Simulation summary

At the RPBE on r2SCAN geometries level, Mn on Ti's site in RuTi (Pm-3m) (rich limits set by the pure elements or spontaneous vacancies, ignoring other compounds) (remark: not checked against measurements; may not be converged with the cell's size) shows a solution energy (Ru-rich, Mn from bulk Mn) of -0.12 eV and a solution energy (Ti-rich, Mn from bulk Mn) of 1.36 eV. At the ωB97M-V/SMD//B3LYP-D4 level, the second transition state in the aqueous cleavage of the Si-Si bond of SiF3-Si(SiH3)(GeH3)2 (a cluster model of SiGe) by HF2⁻ (3 further explicit waters, etchant at 1 mol/L, associative path; at this point: Si-F forms and H transfer) shows a Si-Si Wiberg bond order (bond to the leaving group) of 0.82, an intrinsic atomic orbital charge on the central Si of 1.72 e, an intrinsic atomic orbital charge on the leaving Si of -0.15 e and a Si-F Wiberg bond order (forming bond) of 0.14. According to hybrid DFT (HSE06), a Ga vacancy near the interface of pseudomorphic In0.5Ga0.5As on InP(001) (5.2 Å into the In0.5Ga0.5As from interface 1, at a site bonded to 4 As, Fermi level at the VBM of In0.5Ga0.5As, against α-Ga) (remark: one site in one model; the defect moves or rebonds away from this site; a hybrid's energy for a metal is a doubtful reference; not checked against measurements) has a formation energy (charge +3) of 3.01 eV, a formation energy (charge +2) of 3.17 eV and a formation energy (charge 0) of 3.59 eV. According to DFT (r2SCAN), Be diffusion via vacancies in AlSc (Pm3̄m) (Al-site substitutional–vacancy pair, vacancy also on the Al site) (remark: not checked against measurements; the whole cell distorts, so it may depend on the cell's size; an upper bound; activation energies built on it missed their lab check) has a migration barrier (in all three dimensions) of 2.75 eV and a top of the highest hop in which the guest moves (above the lowest guest-vacancy pair) of 2.56 eV. According to PBEsol on rescaled r2SCAN geometries, cleavage fracture on (110) planes in aluminum nitride (F4̄3m) (cleaved between atomic layers 1.54 Å apart, each surface terminated by both Al and N) (remark: not checked against measurements) has a relaxed work of separation (both faces together, in the 1×1 cell) of 4.87 J/m², a rigid work of separation (both faces together, unrelaxed) of 5.97 J/m² and a peak traction (in rigid separation, estimated at r2SCAN's peak opening) of 43.3 GPa. According to r2SCAN with semicore states, an O atom (bonded to 1 In and 2 Ga at 1.83 to 2.20 Å) in amorphous In-Ga-O with In:Ga = 1:2 (no defects, quench #4) (remark: such values missed their lab check; a learned potential made the glass) has a quadrupole coupling C_Q of ¹⁷O of 4.34 MHz. At the RPBE on r2SCAN+rVV10 geometries level, a shorted capacitor of wurtzite ZnO (0001) between N-ended ZrN(111) electrodes (8 cation planes thick, rock-salt ZrN strained to fit the film, abrupt single-domain model) (remark: not checked against measurements; carriers spilled into the film in r2SCAN+rVV10, so barriers and fields reflect a pinned band edge, not the interface) shows an out-of-plane electric field in the film (negative if it opposes the polarization) of -6.8 MV/cm. At the RPBE//r2SCAN+rVV10 level, the etch step (*O)SiF3 + SF4(g) → *OSF3 + SiF4(g) (SF4 breaking the last Si-O back bond; once the site has reacted with 1 HF) on α-quartz SiO₂(0001) with a geminal silanol density of 9.7 nm⁻² (lateral cell size: 1.44 nm²) (remark: not checked against measurements; a better way to the gas may need less) shows a desorption energy of the gaseous product of -0.62 eV. At the DFT (r2SCAN) level, cleavage through a sheet of Pd on Ta sites in the (10-10) plane of TaN (P-6m2) (WC-type structure, 2.95 Pd per nm² or 1 per 4 primitive cells of the plane, neutral cell, cut between atomic planes 1.70 Å apart, with N outermost on one side and Ta on the other, with Pd on the relaxed surface after cleaving) (remark: r2SCAN probably overstates the clean faces' magnetism; the clean faces are a reconstruction, which may need heat to form) shows a work function (of the face with Pd, on the side cut with Ta outermost) of 4.6 eV. At the transition-state theory on r2SCAN+rVV10 level, the etch step (*Ge)2(*GeH)GeF + HF(g) + NH3(g) → (*Ge)2GeF2 + *GeH2 + NH3(g) (HF breaking the Ge-Ge dimer bond, with NH3 as the proton's relay) on Ge(100)-(2×1), with one H on each dimer atom (1.28 nm² cell) (remark: this method missed its lab check on barriers) shows a log10 of the rate constant of crossing the barrier in s⁻¹ (from the adsorbed state, 25 °C) of -2.0 and a log10 of the rate constant of crossing the barrier in s⁻¹ (from the adsorbed state, 250 °C) of 4.5. According to LAK, interstitial H in a stack of amorphous Al₂O₃ between TiN(001) electrodes with 5.2 extra O per nm² (interface 1, 4.4 Å from the electrode's outermost plane, within the amorphous Al₂O₃, 8.6×10¹³ per cm²) (remark: one site in one model; includes another atom's leaving its site; only one void was searched; not checked against measurements) has a formation energy at the electrode's Fermi level (against H2 molecules) of -0.54 eV. According to DFT-PBEsol, the band of the Hf-O stretch of O bonded to three Hf and Si (one mode per cell) at the reacting site after the step O-H* + SiCl4 → O-SiCl3* + HCl on hydroxylated monoclinic HfO2(-111), with 2.3 terminal OH and 2.3 bridging OH per nm² (1.3 nm² cell) (remark: not checked against measurements; the product may have lower forms; less sure, as it couples to atoms that were held; rough, from few k-points) has an infrared intensity (per cell, summed over both in-plane directions) of 7.2 km/mol.